Within r2SCAN's bands fitted to HSE06's (with spin-orbit coupling), SiBr₂Cl [C2/m] is found to have a band gap used in the calculation (HSE06 with spin-orbit coupling) of 5.48 eV.

ordered CdTe₀.₈S₀.₂ [Imm2] was studied in Boltzmann equation in r2SCAN+rVV10, where its relative coherence contribution to the lattice thermal conductivity at 300 K (BTE, r2SCAN) equals 4.05 %, its lattice thermal conductivity anisotropy κ_max/κ_min at 300 K (dispersion-corrected r2SCAN) equals 1.26, its smallest principal value of the lattice thermal conductivity tensor at 300 K from r²SCAN with van der Waals interactions equals 2.57 W m-1 K-1, its mean relative phonon linewidth at 300 K (dispersion-corrected r2SCAN) equals 2.6 % and its mean κ_lat at T = 300 K obtained by solving the phonon Boltzmann equation with r2SCAN force constants equals 2.94 W m-1 K-1.

Within DFT-PBEsol, A15 Mo3Sn [Pm-3n] is found to have a magnetic moment per atom of 0.00 Bohr magnetons per atom.

Within r2SCAN+rVV10, with independent particles, V₅Ge₃ (vanadium germanide) [P6₃/mcm] is found to have a film extinction coefficient at 193 nm of 2.23, a n (film, λ = 193 nm) of 2.24 and a film thickness required to reach an optical density of 3 at 193 nm of 47 nm.

KAg3In2 [Cmcm] was studied in DFT-r2SCAN, where its volumetric mass density equals 6.39 g/cm3, its energy above the lowest-energy combination of other phases equals 43 meV/atom, its E_coh per atom equals 2.47 eV atom⁻¹ and its DOS(E_F) equals 0.24 per eV per atom.

HfZnAl2 [P4/mmm] was studied in r2SCAN+rVV10, where its intermediate-to-maximum principal plasma frequency ratio equals 0.94, its solar absorption efficiency of a flat surface equals 45 %, its visible light transmittance of a film 10 nm thick equals 18 %, its LSPR quality factor −ε′/ε″ (λ = 633 nm) equals 0.00, its reflectance R at λ = 633 nm equals 50 % and its reflectance difference between polarizations at 633 nm equals 3 points.

The (0 1 0) facet of BaP₂ (barium phosphide) [P2₁/c] was studied in r2SCAN+rVV10 (remark: may be polar), where its surface energy γ equals 0.79 J/m².

the Ta-Au compound TaAu₃ [P4/nmm] was studied in DFT-r2SCAN, where its mean atomic volume equals 17.6 Å³ per atom.

Within DFT-r2SCAN, TiCrC2 [R-3m] is found to have an intermediate-to-maximum principal plasma frequency ratio of 0.92, a solar absorption efficiency of a flat surface of 48 %, a visible light transmittance of a film 10 nm thick of 21 %, a LSPR quality factor −ε′/ε″ (λ = 633 nm) of 0.00, a reflectance R at λ = 633 nm of 47 % and a reflectance difference between polarizations at 633 nm of 4 points.

Mn₂FeTaO₆ (manganese iron tantalum oxide) [R3] was studied in r2SCAN+U, with HSE06's ε∞, where its static k value equals 19.5.

Within Boltzmann equation in the hybrid HSE06, HfV₂O₆ (hafnium vanadium oxide) [C2/m] (remark: without scattering by spins) is found to have a ratio of κ_L along the most conductive direction to that along the least conductive at 300 K (Boltzmann transport, HSE06) of 1.72, a lowest principal lattice thermal conductivity (LTC) at 300 K from an HSE06 phonon BTE calculation of 5.90 W m-1 K-1 and an orientationally averaged κ_ph at T = 300 K from the BTE with HSE06 force constants of 8.01 W m-1 K-1.

Within DFT-r2SCAN, the (20-1) surface of HfZr4O [C2/c] is found to have a surface energy γ of 1.85 J/m².